Calculated properties

Crystal; Space group; Case; Method; Remark; Result
gas-phase dissociative electron attachment e⁻ + GeH3(NHMe) → GeH2(NHMe) + H⁻; -; -; B2GP-PLYP-D3(BJ)//ωB97X-D3(BJ); not checked against measurements; thermochemical onset at 0 K 2.82 eV
polar orthorhombic (Pca21) Hf0.5Zr0.5O2; -; (101) film at -1% biaxial strain, one quasi-random Hf16Zr16O64 cell, single domain, axis 1 the long one and 3 along the polarization as counted from fluorite; LDA; not checked against measurements; "stiffness coefficient C11 438 GPa; stiffness coefficient C22 403 GPa; stiffness coefficient C33 388 GPa; stiffness coefficient C23 140 GPa; stiffness coefficient C13 142 GPa; stiffness coefficient C12 187 GPa"
complexation equilibrium [Zn(H2O)6]²⁺ + C2H6O7P2²⁻ ⇌ [Zn(C2H6O7P2)(H2O)4] + 2 H2O in water; -; ligand, in any protonation state: 1-hydroxyethane-1,1-diphosphonate; ωB97M-V/SMD//B3LYP-D4 with no outer waters; "this method missed its lab check; the method's mean absolute error on like measurements is 8.1 log units"; "log10 of the stability constant at 25 °C 12.1; standard molar Gibbs energy of reaction at 25 °C -69.2 kJ/mol"
LaPd; Cmcm; at the r2SCAN equilibrium geometry, lattice constants ordered a < c < b; r²SCAN + Boltzmann transport with a constant mean free path; not checked against measurements; "transverse orbital magnetoresistance Δρ/ρ at Bλ = 100 T nm (averaged over three axes) 1.3 %; transverse orbital magnetoresistance Δρ/ρ at Bλ = 1000 T nm (averaged over three axes) 31 %; longitudinal orbital magnetoresistance Δρ/ρ at Bℓ = 100 T nm, averaged over three axes 0.72 %; longitudinal orbital magnetoresistance Δρ/ρ at Bℓ = 1000 T nm, averaged over three axes 18 %"